Computed values

yavapaiite (potassium iron(III) sulfate)
functional: r2SCAN+U and HSE06
ε_s: 8

strontium iridium phosphide (SrIr2P2) in P3_221
functional: r2SCAN
ε_s: 46

ZnIn2TeS3 in P1
functional: r2SCAN and r2SCAN+rVV10
ε_s: 10

PbBiVO5 in P-1
functional: r2SCAN
ε_s: 24